crystal & space group & method & remark & calculated band gap with spin-orbit coupling [eV] \\
\hline
Na1 O6 Pb2 Rh1 & R3 & HSE06 & - & 0.00 \\
Cu2 In1 Te3 & Cc & HSE06 & - & 0.00 \\
Cu2 Hf2 Ni3 & C2/m & r2SCAN & - & 0.00 \\
N2 Ta1 Y1 & R$\bar{3}$m & HSE06 & - & 0.00 \\
H4 Pt1 Yb1 & Cmcm & HSE06 & - & 0.00 \\
Mg2CuAuAs2 & Pm & HSE06 & - & 0.00 \\
C1 Nb1 Ta1 Te2 & P3m1 & HSE06 & - & 0.00 \\
Te3 Ti1 Zr1 & Cmc2$_{1}$ & r²SCAN+rVV10 & - & 0.00 \\
Cr4 Ta1 W1 & F$\bar{4}$3m & r2SCAN & - & 0.00 \\
BaSr3Pt & Pmn21 & r²SCAN+rVV10 & - & 0.00 \\
Co3 Fe2 Mn1 Sn6 & P2/m & r2SCAN & - & 0.00 \\
ScSnSe3 & Cmc21 & HSE06 & - & 0.00 \\
Ca2La2Sb2N & I4/mmm & r²SCAN+rVV10 & - & 0.00 \\
Au3 Ca6 N1 & P2$_{1}$/c & r2SCAN & - & 0.00 \\
Ag2 Au1 Se4 Si1 & I$\bar{4}$2m & r²SCAN+rVV10 & - & 0.00 \\
Dy1 Sb1 Sc1 & P4/nmm & r²SCAN+rVV10 & 4f levels left out & 0.00 \\